First-principles data

With DFT-r2SCAN, we obtain for V2SiGe in P21 a D_calc of 6.168 g/cc, an average nearest-neighbor distance of 2.412 angstrom, a length of lattice vector a of 4.775 angstrom, a unit cell dimension b of 4.777 angstrom, a unit cell dimension c of 4.783 angstrom and a conventional-cell β of 90.78 °.
Calculations on Sr3Ti2ZrO9 in P-3m1 (-1.2% biaxial strain in the (0001) plane) with HSE03 yield a theoretical electronic band gap of 3.45 eV.
With HSE12s, we obtain for NiAgAl2 in Fm-3m, no. 225 a C44 of 73.92 GPa, a Poisson's ratio (Voigt–Reuss–Hill average) of 0.353, a longitudinal sound velocity vl (polycrystalline) of 5.414 km s⁻¹, a polycrystalline shear wave velocity of 2.578 km s⁻¹ and a ΘD (elastic) of 359.2 K.
Calculations on In4NP2As in P3m1, no. 156 with TM yield an E_f of 0.01 eV/atom.